Compound	Case	Theory	Remark	Net f spin on the atom (in its PAW sphere) [electrons]
monoclinic ZrO<sub>2</sub>	F-Sr pair (F<sub>O</sub>–Sr<sub>Zr</sub>), charge 0, spin 1/2, on the O site with 3 Zr at a mean 2.09 Å, about C1 symmetry, nucleus: Sr with 1 F at 2.30 Å and 6 O at 2.32 to 2.48 Å, part of the defect, 2.38 Å from the atom with the most spin	HSE06 hybrid DFT	this charge is never the stable one	0.002